Simulation summary

r2SCAN meta-GGA run on RuScGe [P-62m] finished: temperature coefficient of resistance (TCR) at 300 K = 0.36 % per K, resistivity ρ at T = 77 K = 13 μΩ cm, ρ_wire (8 nm, 300 K, best of three axes) = 30 μΩ cm, current-weighted carrier mean free path ℓ (300 K) = 3.8 nm, τ_Drude (300 K) = 7.7 fs, electronic thermal conductivity κe at 300 K estimated using the Wiedemann-Franz law = 9.5 W/(m·K)
r2SCAN meta-GGA run on Sr10Si10O [Immm] finished: temperature coefficient of resistance (TCR) at 300 K = 0.35 % per K, resistivity ρ at T = 77 K = 83 μΩ cm, ρ_wire (8 nm, 300 K, best of three axes) = 220 μΩ cm, current-weighted carrier mean free path ℓ (300 K) = 1.8 nm, τ_Drude (300 K) = 4.6 fs, electronic thermal conductivity κe at 300 K estimated using the Wiedemann-Franz law = 1.9 W/(m·K)
PBEsol with spin–orbit coupling run on Ta2Te [P4/nmm] finished: temperature coefficient of resistance (TCR) at 300 K = 0.35 % per K, resistivity ρ at T = 77 K = 23 μΩ cm, ρ_wire (8 nm, 300 K, best of three axes) = 120 μΩ cm, current-weighted carrier mean free path ℓ (300 K) = 2.5 nm, τ_Drude (300 K) = 6.6 fs, electronic thermal conductivity κe at 300 K estimated using the Wiedemann-Franz law = 6.1 W/(m·K)
r2SCAN meta-GGA run on MgNi2Sb [Fm-3m] finished: temperature coefficient of resistance (TCR) at 300 K = 0.34 % per K, resistivity ρ at T = 77 K = 4.1 μΩ cm, ρ_wire (8 nm, 300 K, best of three axes) = 37 μΩ cm, current-weighted carrier mean free path ℓ (300 K) = 7.3 nm, τ_Drude (300 K) = 7.7 fs, electronic thermal conductivity κe at 300 K estimated using the Wiedemann-Franz law = 38 W/(m·K)
r2SCAN meta-GGA run on La3Mg3Pt2Cu [P-62m] finished: temperature coefficient of resistance (TCR) at 300 K = 0.35 % per K, resistivity ρ at T = 77 K = 9.4 μΩ cm, ρ_wire (8 nm, 300 K, best of three axes) = 37 μΩ cm, current-weighted carrier mean free path ℓ (300 K) = 4.3 nm, τ_Drude (300 K) = 8.7 fs, electronic thermal conductivity κe at 300 K estimated using the Wiedemann-Franz law = 16 W/(m·K)
r2SCAN meta-GGA run on NiBiSe [P2_13] finished: temperature coefficient of resistance (TCR) at 300 K = 0.36 % per K, resistivity ρ at T = 77 K = 6.8 μΩ cm, ρ_wire (8 nm, 300 K, best of three axes) = 80 μΩ cm, current-weighted carrier mean free path ℓ (300 K) = 7.7 nm, τ_Drude (300 K) = 16 fs, electronic thermal conductivity κe at 300 K estimated using the Wiedemann-Franz law = 18 W/(m·K)
r2SCAN meta-GGA run on AlMo6Ge [Pm-3] finished: temperature coefficient of resistance (TCR) at 300 K = 0.38 % per K, resistivity ρ at T = 77 K = 2.1 μΩ cm, ρ_wire (8 nm, 300 K, best of three axes) = 35 μΩ cm, current-weighted carrier mean free path ℓ (300 K) = 5.8 nm, τ_Drude (300 K) = 9.8 fs, electronic thermal conductivity κe at 300 K estimated using the Wiedemann-Franz law = 38 W/(m·K)
r2SCAN meta-GGA run on Cu4MgY [F-43m] finished: temperature coefficient of resistance (TCR) at 300 K = 0.36 % per K, resistivity ρ at T = 77 K = 2.2 μΩ cm, ρ_wire (8 nm, 300 K, best of three axes) = 28 μΩ cm, current-weighted carrier mean free path ℓ (300 K) = 11 nm, τ_Drude (300 K) = 17 fs, electronic thermal conductivity κe at 300 K estimated using the Wiedemann-Franz law = 55 W/(m·K)
r2SCAN meta-GGA run on L12 Ga3Lu finished: temperature coefficient of resistance (TCR) at 300 K = 0.35 % per K, resistivity ρ at T = 77 K = 2.3 μΩ cm, ρ_wire (8 nm, 300 K, best of three axes) = 24 μΩ cm, current-weighted carrier mean free path ℓ (300 K) = 7.9 nm, τ_Drude (300 K) = 6.9 fs, electronic thermal conductivity κe at 300 K estimated using the Wiedemann-Franz law = 58 W/(m·K)
r2SCAN meta-GGA run on CaMgAu5 [I-4m2] finished: temperature coefficient of resistance (TCR) at 300 K = 0.34 % per K, resistivity ρ at T = 77 K = 3.7 μΩ cm, ρ_wire (8 nm, 300 K, best of three axes) = 33 μΩ cm, current-weighted carrier mean free path ℓ (300 K) = 9.7 nm, τ_Drude (300 K) = 11 fs, electronic thermal conductivity κe at 300 K estimated using the Wiedemann-Franz law = 43 W/(m·K)
r2SCAN meta-GGA run on Al [Fm-3m] finished: temperature coefficient of resistance (TCR) at 300 K = 0.40 % per K, resistivity ρ at T = 77 K = 0.19 μΩ cm, ρ_wire (8 nm, 300 K, best of three axes) = 9.1 μΩ cm, current-weighted carrier mean free path ℓ (300 K) = 27 nm, τ_Drude (300 K) = 15 fs, electronic thermal conductivity κe at 300 K estimated using the Wiedemann-Franz law = 340 W/(m·K)
r2SCAN meta-GGA run on Sc2GeSe [R-3m] finished: temperature coefficient of resistance (TCR) at 300 K = 0.38 % per K, resistivity ρ at T = 77 K = 2.7 μΩ cm, ρ_wire (8 nm, 300 K, best of three axes) = 78 μΩ cm, current-weighted carrier mean free path ℓ (300 K) = 20 nm, τ_Drude (300 K) = 32 fs, electronic thermal conductivity κe at 300 K estimated using the Wiedemann-Franz law = 29 W/(m·K)
r2SCAN meta-GGA run on ScGe3 [Cmcm] finished: temperature coefficient of resistance (TCR) at 300 K = 0.36 % per K, resistivity ρ at T = 77 K = 3.3 μΩ cm, ρ_wire (8 nm, 300 K, best of three axes) = 29 μΩ cm, current-weighted carrier mean free path ℓ (300 K) = 7.2 nm, τ_Drude (300 K) = 8.1 fs, electronic thermal conductivity κe at 300 K estimated using the Wiedemann-Franz law = 35 W/(m·K)
PBEsol with spin–orbit coupling run on AlHf2 [I4/mcm] finished: temperature coefficient of resistance (TCR) at 300 K = 0.35 % per K, resistivity ρ at T = 77 K = 10 μΩ cm, ρ_wire (8 nm, 300 K, best of three axes) = 44 μΩ cm, current-weighted carrier mean free path ℓ (300 K) = 2.8 nm, τ_Drude (300 K) = 7.3 fs, electronic thermal conductivity κe at 300 K estimated using the Wiedemann-Franz law = 14 W/(m·K)
DFT (PBEsol) run on Hf5Te4 [I4/m] finished: temperature coefficient of resistance (TCR) at 300 K = 0.35 % per K, resistivity ρ at T = 77 K = 12 μΩ cm, ρ_wire (8 nm, 300 K, best of three axes) = 70 μΩ cm, current-weighted carrier mean free path ℓ (300 K) = 4.2 nm, τ_Drude (300 K) = 10 fs, electronic thermal conductivity κe at 300 K estimated using the Wiedemann-Franz law = 12 W/(m·K)
r2SCAN meta-GGA run on Nb3MgS6 [P6_322] finished: temperature coefficient of resistance (TCR) at 300 K = 0.39 % per K, resistivity ρ at T = 77 K = 9.3 μΩ cm, ρ_wire (8 nm, 300 K, best of three axes) = 86 μΩ cm, current-weighted carrier mean free path ℓ (300 K) = 4.4 nm, τ_Drude (300 K) = 10 fs, electronic thermal conductivity κe at 300 K estimated using the Wiedemann-Franz law = 9.2 W/(m·K)